[AM05] InGaNAs [Pmm2]: electronic DOS in a window of about ±0.2 eV centered on the Fermi energy = 0.231 states/eV per atom, mean magnitude of the group velocity on the Fermi surface = 5.258 10⁵ m/s, direction-averaged Drude plasma frequency = 3.220 eV, direction-averaged ρλ = 28.20 10⁻¹⁶ Ω m²
[r2SCAN] SbIn [Pm3̄m], at the lattice parameters of RhIn: λ = 0.508, mean free path of electrons at 300 K = 16.86 nm